Simulation summary

rev-vdW-DF2 gives the band of the antisymmetric deformation of CH3 bonded to N (mixed with the antisymmetric deformation of CH3 bonded to C; scissor of CH2 bonded to C and N; 10 modes per cell) at the reacting site after the step Hf(NEtMe)4 → Hf(NEtMe)3* + NEtMe* on p(2×2) buckled-dimer reconstruction of clean Si(100) (slab model with a cell area of 1.2 nm²) (remark: the product may have lower forms) an ω_harm (intensity-weighted mean) of 1417 cm^-1.

PBEsol predicts that the band of the symmetric C-H stretch of CH3 bonded to C (one mode per cell) at the reacting site after the step O-H* + Si(nPr)(OMe)3 → O-Si(nPr)(OMe)2* + MeOH on a-SiO2 terminated by OH at an areal density of 4.1 nm⁻² (slab model with a cell area of 1.5 nm²) (remark: such values missed their lab check in r2SCAN+rVV10; one small patch, and a learned potential made the glass; the product may have lower forms) has a vibrational frequency in the harmonic approximation of 2947 cm^-1.